First-principles data

| compound | symmetry | theory | result |
|---|---|---|---|
| Sr8SbAs5 | I-4 | r²SCAN+rVV10 | elastic constant C11 79.5 GPa; elastic constant C12 20.0 GPa; elastic constant C13 19.2 GPa; elastic constant C33 86.6 GPa; elastic constant C44 17.2 GPa; elastic constant C66 12.4 GPa |
| Ba3Pd2P3 | Cmcm | r²SCAN+rVV10 | CIE L* 63; colour parameter a* 1; CIELAB b* 0.00; CIE 1976 a,b chroma 1 |
| La8Ge3AsTe4 | R-3m | r²SCAN+rVV10 | V/N 32.3 Å3/atom |
| CsPaWO6 | Imma | DFT-HSE06 | calculated E_gap 3.39 eV |
| RbPHSe3 | #12 | r²SCAN+rVV10 | ΔE(VB1–VB2) 0.23 eV |
| TaNb2Ru | #123 | DFT-r2SCAN | principal EFG component V_zz at the Ta site 20.9 ×10²¹ V/m²; EFG asymmetry (Ta) 0.00; abs(C_Q) for Ta 1604 MHz; maximum tantalum nuclear quadrupole resonance (NQR) frequency 344 MHz; principal EFG component V_zz at the Nb site 0.36 ×10²¹ V/m²; EFG asymmetry (Nb) 0.00 |
| TlPuGeS3 | #11 | r²SCAN+rVV10 | ΔE_hull 88 meV/atom; cohesive energy (E_coh) 4.28 eV per atom; ρ_calc 6.54 g cm⁻³; formation energy with SOC -1.020 eV per atom |
| FeIn2O4 | #141 | r²SCAN+U | hydrostatic pressure coefficient of the energy gap 2.8 meV/GPa; calculated slope of E_g versus the natural logarithm of volume -0.43 eV; calculated volume deformation potential of the minimum direct band gap -0.63 eV; logarithmic volume derivative of the magnetic moment 0.02; hydrostatic bulk modulus 154 GPa |
| Zr2Ni3AuAl2 | #156 | DFT-r2SCAN | ω_p 3.33 eV; root mean square (RMS) electron velocity on the Fermi surface 4.86 ×10⁵ m/s; product of resistivity and mean free path 22.3 ×10⁻¹⁶ Ω m²; minimum plasma frequency 1.65 eV; ω_p,max 3.91 eV; figure of merit ρλ along the optimal transport axis 16.4 ×10⁻¹⁶ Ω m² |
| Nb5W4Fe | #123 | DFT-r2SCAN | mean Bader basin volume V_Bader of Nb 14.5 Å3; mean Bader basin volume V_Bader of W 19.2 Å3; mean Bader basin volume V_Bader of Fe 15.2 Å3 |
| CaY3Ag4 | #123 | DFT-r2SCAN | interband contribution to ε_2 at 0.5 eV 70; interband contribution to ε_2 at 0.75 eV 39; interband contribution to ε_2 at 1 eV 15; interband contribution to ε_2 at 1.25 eV 8.6; interband contribution to ε_2 at 1.5 eV 5.1; interband contribution to ε_2 at 2 eV 4.3 |
| CsNaC2 | #57 | r²SCAN shifted to the HSE06 gap | refractive index n along [100] at λ = 589 nm 1.82; refractive index at 589 nm for light polarized along b 1.74; c-axis refractive index at 589 nm 1.69 |